First-principles data

## MnVO4 [P21/c], (001) surface, 7.3 Å film
GGA-PBE results
largest spin moment on one atom: 3.524 μB

## Mg3La3TlGa2 [P3], neutral vacant Ga site (next to 3 La and 6 Mg), 27 atoms per supercell
PBEsol0 results
largest spin moment on one atom: 0.137 μB

## Ga2CS [R3m], neutral vacant Ga site (3-fold site), 28 atoms per supercell
DFT-LDA results
largest spin moment on one atom: 0.099 μB

## brucite-type H2FeO2, free-standing 2D crystal, 3-layer stack
rev-vdW-DF2 results
largest spin moment on one atom: 3.609 μB

## Ca2TiMnO6 [P4/mmm]
WC results
largest spin moment on one atom: 2.534 μB

## V2MoWO8 [P1]
GGA-PBE results
largest spin moment on one atom: 1.621 μB

## hexagonal Gd2O3 [P-3m1]
DFT-LDA results
largest spin moment on one atom: 6.778 μB

## alpha-TiBr3
r²SCAN results
largest spin moment on one atom: 0.848 μB